bare TiN(100) surface, reaction ZrCl4 → ZrCl3* + Cl* (dissociative adsorption), 1.16 nm² slab cell by RPBE//r2SCAN+rVV10 (remark: r2SCAN+rVV10 missed its lab check on barriers; its electronic state is in doubt) → E$_a$ from the adsorbed state 1.33 eV, ΔE$_{TS}$ with reactants at infinite separation as reference -0.21 eV, barrier for the reverse reaction 0.11 eV
Si-doped t-ZrO$_2$ (P42/nmc, 9.38% Si on cation sites), no applied stress, one SQS realization with cell contents Zr$_{29}$Si$_3$O$_{64}$ by r2SCAN+rVV10 (remark: the tetragonal cell is distorted, and is tetragonal only on average) → density 5.839 g cm⁻³
gas-phase dissociative attachment (e + Co(CO)$_2$(NO)(PH$_3$) → PH$_3$ + Co(CO)$_2$(NO)⁻) by ωB97M-V//ωB97X-D3(BJ) (remark: not checked against measurements; spin-contaminated) → thermochemical threshold at 0 K -0.49 eV
brookite-phase TiO$_2$ with 2 aluminum substituted for titanium and 1 oxygen vacancy for every 8 formula units, lowest-energy configuration found, zero stress, space group P1 by r2SCAN+rVV10 (remark: not checked against measurements; a lower form of the brookite cell exists; the brookite cell's phonons weren't tested) → ⟨Al–X⟩ bond length 1.871 Å, effective coordination number of Al 5.5, ⟨Ti–X⟩ bond length 1.911 Å, effective coordination number of Ti 5.1
layer of atomic O on the Al-terminated Al3Ti(110) surface, θ_O = 10.0 atoms/nm² by r2SCAN+rVV10 on rescaled rev-vdW-DF2 geometries (remark: the same calculation in rev-vdW-DF2 missed its lab check on pure metals; the layer reconstructs the surface, and other reconstructions may be lower; metastable, as a structure with one of the layer's atoms under the surface lies lower) → mean adsorption energy per O atom (O taken from gaseous H2O minus H2, negative if exothermic) -1.96 eV
neutral Zn atom interacting with a neutral Os atom in vacuum, lowest-energy state found, with respect to the isolated atoms by scalar-relativistic ωB97M-V (remark: not checked against measurements; lacks spin-orbit coupling, which matters here) → interaction energy ΔE$_{int}$ at 1 Å 164.9 eV, interaction energy ΔE$_{int}$ at 1.1 Å 103.2 eV, interaction energy ΔE$_{int}$ at 1.2 Å 65.47 eV, interaction energy ΔE$_{int}$ at 1.3 Å 42.22 eV, interaction energy ΔE$_{int}$ at 1.4 Å 27.70 eV, interaction energy ΔE$_{int}$ at 1.5 Å 18.05 eV
fluorine-terminated m-ZrO$_2$($\bar{1}$11) with a F surface density of 18.0 nm⁻², reaction Zr* + F* + Si(CH3)3(OCH3)(g) → Zr(OCH3)* + SiF(CH3)3(g) at a top Zr atom (originally bonded to already come out onto the surface, 6.4 Å from its site, and has 6 F), 1.33 nm² cell of a rebuilt version of the surface by ωB97M-V//r2SCAN+rVV10 (remark: not checked against measurements; includes a rearrangement of the surface; the surface has many rebuilt forms, and lower ones may exist; the surface is metastable, as it has a lower form) → ligand uptake energy (negative = exothermic) -0.50 eV
neutral Si atom interacting with a neutral Hf atom in vacuum, unrestricted formalism, lowest electronic state obtained by scalar-relativistic Hartree-Fock (remark: unlike r2SCAN's) → net number of unpaired electrons at 1.4 Å 2, net number of unpaired electrons at 1.5 Å 2, net number of unpaired electrons at 1.8 Å 2, net number of unpaired electrons at 2 Å 2, net number of unpaired electrons at 2.2 Å 2